Crystal  Symmetry  System  Method  Work function φ [eV]
Zr6NbRh5(001) surface  No. 71  6.9 Å thick film  HISS  4.1
HfIn2  -  (010)-oriented slab, ~14 Å thick, outermost In replaced by Al  SCAN+rVV10  4.1